Calculated properties

DFT-PBEsol run on MoHfN2 (P-3m1), +2.25% [1-100] uniaxial strain finished: volume = 10.8 Å³/atom
MACE-MPA-0+D3(BJ) (machine-learned potential) run on HfZrTi2O8 (Pmm2), +3.6% uniaxial strain along [001] finished: volume = 13.2 Å³/atom